Computed values

We ran vdW-DF2 on Ba2BiTaO6 [R-3] and found that its average volume per atom is 17.2 Å3/atom.